Within r2SCAN+rVV10, initially bare diamond(100), with symmetric dimers (2×1), after adsorbing 11.9 HF per nm² (1.01 nm² cell) (remark: from a provisional projection; r2SCAN+rVV10's magnetism here may be an artefact) is found to have a F-C ICOHP (avg.), added F attached to 1 C of -11.69 eV and a mean F-C bond order (ICOBI) for added F bonded to 1 C of 0.86.